1. cubic AlIr (Pm-3m), lanthanum diffusion by exchange with a vacancy, Ir-site substitutional–vacancy pair, vacancy also on the Ir site: DFT-r2SCAN Bader charge on La at the saddle point 1.19 e, transition-state lanthanum magnetic moment 0 μB, V_rel (saddle point) 22.2 Å3, minimum La-Ir distance at the transition state 2.41 Å, minimum La-Al distance at the transition state 2.90 Å
2. hexagonal niobium nitride (NbN) (P-6m2), lanthanum-for-niobium substitution (LaNb): DFT-r2SCAN La Bader charge 1.37 e, La site moment, m(La) 0.15 μB, relaxation volume 11.4 Å3, shortest lanthanum-nitrogen distance 2.39 Å, shortest lanthanum-niobium distance 2.92 Å